Computed values

substrate-free HfO2 film with a thickness of 6 cation layers, cut parallel to the (100) plane of the polar Pca21 crystal, polar axis c, 1×2 cell, bare, doped with 1 Ta for Hf and 1 N for O per 51 Å² cell, dopants in the middle layers; r2SCAN+rVV10 (remark: not checked against measurements; the doped film is only metastable); average effective coordination number of Ta 5.5; average bond length around tantalum 2.003 angstrom; average net Bader charge per Ta atom 2.85 e; mean number of cations bound to N 4; average bond length around nitrogen 2.160 angstrom; average net Bader charge per N atom -1.62 e